Computed values

- Y8C4Bi (#12), neutral V_C center (site 1 of 2), 26 atoms per supercell, pure elements as reference: r2SCAN defect formation enthalpy ΔHf 1.42 eV
- In5GaP3As3 (#8), neutral F_i center, 36 atoms per supercell, pure elements as reference: PBEsol defect formation enthalpy ΔHf -2.16 eV
- CsSc2F7 (Cmmm), neutral F vacancy (site 3 of 3), 30-atom cell, from the pure elements: r²SCAN+D3(BJ) (remark: doubtful: it includes the strain energy of another functional's geometry) defect formation enthalpy ΔHf 6.34 eV
- ZrNb2Fe9 (#166), neutral V_Nb center, 36 atoms per supercell, pure elements as reference: PBEsol defect formation enthalpy ΔHf 3.79 eV
- Nb2Mn3Ir (#194), neutral Mn_Nb center, 36 atoms per supercell, pure elements as reference: r2SCAN (remark: doubtful: the cells may be in different spin or electronic states, so their differences needn't come from the stated change) defect formation enthalpy ΔHf -0.99 eV
- ScTiCu4GaAl (#123), neutral V_Al center, 32 atoms per supercell, pure elements as reference: LDA (remark: doubtful: it includes the strain energy of another functional's geometry) defect formation enthalpy ΔHf 3.51 eV
- Ti3NbC2N2 (#6), neutral Nb_Ti center (site 2 of 4), 32 atoms per supercell, pure elements as reference: HSE06 (remark: doubtful: it includes the strain energy of another functional's geometry) defect formation enthalpy ΔHf 1.19 eV
- Cu11Sb3 (#6), neutral Cu_Sb center (site 1 of 3), supercell size: 28 atoms, chemical potential limit: Cu-rich: MACE-MPA-0 (machine-learned potential) defect formation enthalpy ΔHf 0.15 eV
- Nb3Se5 (P1), neutral Nb vacancy (site 5 of 6), 48-atom cell, Nb-rich: PBEsol defect formation enthalpy ΔHf 4.02 eV
- Zn7SSe6 (Imm2), neutral S-on-Se antisite (site 2 of 3), 28-atom cell, from the pure elements: MS2 (remark: doubtful: it includes the strain energy of another functional's geometry) defect formation enthalpy ΔHf -0.18 eV
- In3Ga2N5 (#44), neutral Ga_In center (site 1 of 2), 30 atoms per supercell, pure elements as reference: PBEsol defect formation enthalpy ΔHf -1.06 eV
- TlAlI4 (P21/c), neutral He interstitial, 24-atom cell, from the pure elements: PBEsol defect formation enthalpy ΔHf 0.11 eV
- W3Mo13 (#38), neutral V_Mo center (site 2 of 7), supercell size: 32 atoms, chemical potential limit: Mo-rich: PET-MAD-S 1.6 (machine-learned potential) defect formation enthalpy ΔHf 2.89 eV
- Sn2Si4C3Ge3 (#1), neutral Si_Sn center (next to 1 C), 24 atoms per supercell, pure elements as reference: optB88-vdW (remark: doubtful: it includes the strain energy of another functional's geometry) defect formation enthalpy ΔHf -0.95 eV
- MnCr2Se4 (P-1), neutral Cr-on-Mn antisite, 28-atom cell, from the pure elements: r2SCAN (remark: doubtful: it includes the strain energy of another functional's geometry) defect formation enthalpy ΔHf 0.40 eV
- Y4BiTe3 (#65), neutral V_Bi center, 32 atoms per supercell, pure elements as reference: PET-OMAD-S (machine-learned potential) defect formation enthalpy ΔHf 2.72 eV